r²SCAN+rVV10 run on AlMe3 adsorbed on fluorinated anatase TiO2(101), with 5.2 terminal F and 5.2 bridging F per nm², coverage 0.86 per nm², intact (remark: the gap nearly closes, so it's sensitive to the cell and method; at best metastable, as a reacted form is lower in r2SCAN+rVV10) finished: d_min(Al_ads-F_surf) = 1.76 Å, largest change in aluminum-carbon bond length on adsorption = 0.335 Å, largest change in carbon-hydrogen bond length on adsorption = -0.011 Å
r²SCAN+rVV10 run on AlMe3 adsorbed on amorphous SiO2 with 4.1 F per nm², coverage 0.69 per nm², intact (remark: one small patch, and a learned potential made the glass; the surface is metastable, as it has a lower form; at best metastable, as a reacted form is lower in r2SCAN+rVV10) finished: d_min(Al_ads-F_surf) = 2.26 Å, largest change in aluminum-carbon bond length on adsorption = 0.011 Å
r²SCAN+rVV10 run on AlCl₃ adsorbed on TiN(111) terminated by a complete F layer on the sites of the next N layer, coverage 1.08 per nm², intact (remark: an idealized termination; at best metastable, as a reacted form is lower in r2SCAN+rVV10) finished: d_min(Al_ads-F_surf) = 1.94 Å, largest change in aluminum-chlorine bond length on adsorption = 0.030 Å